Simulation summary

We ran HSE06-D3//r2SCAN+rVV10 on SiCl4 on the bare (111) surface of bixbyite In2O3 (coverage 0.56 per nm², reacted: split into SiCl3 (on O) and Cl (on In), 1 Si-Cl bond opened) (remark: not checked against measurements; other products may be lower) and found that its reactive adsorption energy from the gas (negative if exothermic) is -3.43 eV.

When the second intermediate in the cleavage of the Ge–Si bond of the SiGe cluster model GeHF2-SiH3 by HF2⁻ in aqueous solution (3 further explicit waters, etchant at 1 mol/L, associative path; at this point: adduct) is calculated with B3LYP-D4/C-PCM, the Ge-Si distance (bond to the leaving group) is 2.393 Å.

When a-In-Ga-O (In:Ga = 3:1) containing an Cl_i defect (Fermi level at the conduction band edge, relative to ½Cl2) is calculated with HISS (remark: a learned potential made the glass; not checked against measurements), the standard deviation over sites of the formation energy (charge -1) is 0.42 eV.

We ran DD-PBE0 on Cl occupying the oxygen site in a-Ga2O3 (O site, host d(O–Ga) = 1.86, 1.94, 2.05, 2.08 Å, EF = E_CBM, μ = ½E(Cl2) and ½E(O2)) (remark: a learned potential made the glass; not checked against measurements; one site in one model; includes a lasting rearrangement of the glass; a lower form of another sort isn't counted) and found that its formation energy (charge +1) is 3.73 eV.